| compound | system | functional | d_Si-As (new bond, final state) [Å] | d_H-Ga (new bond, final state) [Å] |
|---|---|---|---|---|
| c(4×4)α reconstruction of clean GaAs(001) | reaction SiH4(g) → SiH3* + H* (dissociative adsorption; SiH3 goes to the As atom and H to the Ga atom) at the two atoms of one dimer (bare Ga and bare As), central dimer of the block, 1.28 nm² surface cell | r²SCAN+rVV10 | 2.36 | 1.55 |